First-principles data

optB88-vdW//rev-vdW-DF2 gives H2O* → OH* + H* on Ru(0001) precovered with 1.3 dmpd nm⁻² (1.59 nm² cell, dmpd: 2,4-dimethylpentadienyl) (remark: the same calculation in rev-vdW-DF2 missed its lab check on clean surfaces' barriers; the clean surface's cell may differ in width) a ΔETS relative to the clean surface (gas-phase reference for both) of -0.06 eV.
r²SCAN+rVV10//rev-vdW-DF2 gives the reaction Mo((CH3)3CN)2(N(CH3)2)2* + O* → Mo((CH3)3CN)2(CH3NCH2)(N(CH3)2)* + OH* on Mo(321) precovered with 7.8 O per nm² (1.67 nm² of surface per periodic cell) (remark: the same calculation in rev-vdW-DF2 missed its lab check on clean surfaces' barriers; the layer rearranges into a higher form than its reference, and a lower one may exist; the clean surface's cell may differ in width; the clean surface's value is doubtful) a ΔETS relative to the clean surface (gas-phase reference for both) of 3.42 eV.
r²SCAN+rVV10//rev-vdW-DF2 gives the reaction Ir(EtCp)(chd)* + O* → Ir(cyclo[C(CHCH3)CHCHCHCH])(chd)* + OH* on Ir(111) precovered with 7.4 O per nm² (1.61 nm² cell, chd: 1,3-cyclohexadiene) (remark: the same calculation in rev-vdW-DF2 missed its lab check on clean surfaces' barriers; it binds differently on the clean surface; the clean surface's cell may differ in width) a ΔETS relative to the clean surface (gas-phase reference for both) of 0.51 eV.
RPBE//rev-vdW-DF2 predicts that boron-assisted abstraction RhCl(PF3)2* + B* → Rh(PF3)2* + BCl* on Rh(211) precovered with 11.2 B per nm² (1.78 nm² of surface per periodic cell) (remark: the clean surface was searched harder than the layer; the clean surface's cell may differ in width) has a ΔETS relative to the clean surface (gas-phase reference for both) of -0.04 eV.